vdW-DF-C09 predicts that the Zr-Pd-Zn compound Zr3PdZn2 (P4/mmm, no. 123) has a near-Fermi-level density of states (DOS, window half-width ≈ 0.4 eV) of 0.778 states/eV per atom. PBEsol gives CsIrSe2 (R3m) a lowest optical phonon frequency at Γ (imaginary shown as negative) of 62.43 cm⁻¹. PBEsol predicts that CdZn3Te4 (P-4m2) (+0.8% biaxial strain in the (001) plane) (remark: doubtful) has a total (electronic + ionic) dielectric constant of 11.8. r²SCAN gives CaAl2B2O7 (R32, no. 155) a theoretical minimum direct energy gap of 5.371 eV. HSE06 gives Cu3AgCl4 (copper silver chloride) (I-42m, no. 121) (under biaxial strain of -1.6% in the (001) plane) a theoretical band gap of 2.17 eV. rMS-RPBEl gives Gd3ScO (gadolinium scandium oxide) (Pm-3m, no. 221) (remark: not the ground state) a near-Fermi-level density of states (DOS, window half-width ≈ 0.2 eV) of 0.915 states/eV per atom, a spin polarization near the Fermi level of -24.78 % and a highest spin magnetic moment among all atomic sites of 6.978 μ_B. rVV10 gives In2Ga2TeS5 (Cm) a ΔEf of -0.64 eV/atom. HSE06 predicts that Co3InN (cobalt indium nitride) (Pm-3m, no. 221) has a net spin moment of 0.63 Bohr magnetons per atom. rMS-RPBEl gives the Zr-Ru-Fe-Sn compound ZrRuFeSn (F-43m, no. 216) (+1.6% uniaxial strain parallel to [110]) a strain energy per atom of 3.416 meV per atom and a uniaxial stress (+ tensile, − compressive) of 4.456 GPa. r²SCAN predicts that A15 Mo3Sn (Pm-3n) (-3% biaxial strain in the (001) plane, other dimensions held) has a near-Fermi-level density of states (DOS, window half-width ≈ 0.2 eV) of 0.537 states/eV per atom, a strain energy per atom of 56.68 meV per atom and a mean in-plane stress (negative in compression) of -19.84 GPa. r²SCAN gives antiperovskite Mg3NBi (at 20 GPa) a cell parameter a of 4.144 angstrom, a ρ_calc of 6.906 g cm⁻³, a mean nearest-neighbor separation of 2.243 angstrom, a shortest Bi–neighbor distance in the first coordination shell of 2.930 angstrom, a longest Bi bond length in the first coordination shell of 2.930 angstrom and a ΔV/V0 of -15.76 %. LDA predicts that CaAg4P2 (calcium silver phosphide) (Cmmm, no. 65) has a near-Fermi-level density of states (DOS, window half-width ≈ 0.2 eV) of 0.265 states/eV per atom. PBEsol gives HfTiRuPtSb2 (Cc, no. 9) (+0.8% uniaxial strain parallel to [010]) a volume of 19.9 A^3/atom. TASK gives InGaAlBN4 (I-4, no. 82) a theoretical band gap of 2.91 eV. r2SCAN+D3(BJ) gives HfZrS3Te (Cm) (+1.5% biaxial strain in the (100) plane, other dimensions held) (remark: without LO-TO splitting) a top zone-centre optical mode of 307 cm⁻¹. r²SCAN gives YTi2N3 (yttrium titanium nitride) (P-3m1, no. 164) (constrained to the YHf2N3 lattice) a mean nearest-neighbor separation of 2.286 angstrom and an avg. NN distance at the Ti site (6 neighbors) of 2.255 angstrom.